C impurity in a Σ3 [1-10](112) symmetric tilt boundary of FCC Ir, solute in interstitial positions, 2.76 per nm² of boundary area | LAK + Landauer transport (remark: the same calculation in r2SCAN missed its lab check on pure metals' clean boundaries; may not be converged) | solute-induced increase in specific grain boundary resistance: -0.027 fΩ m² | ASR (area-specific resistance): 0.576 fΩ m² | mean electron reflectance: 53.2 % | Landauer–Büttiker conductance per unit area: 0.9227 ×10¹⁵ S/m²
Mo at the Σ9 (114)[1-10] symmetric tilt grain boundary in bcc W, substituting for W, 4.69 solute atoms per nm² | PBEsol + Landauer transport (remark: the same calculation in r2SCAN missed its lab check on pure metals' clean boundaries; may not be converged) | solute-induced increase in specific grain boundary resistance: 0.040 fΩ m² | ASR (area-specific resistance): 1.26 fΩ m² | mean electron reflectance: 54.6 % | Landauer–Büttiker conductance per unit area: 0.4325 ×10¹⁵ S/m²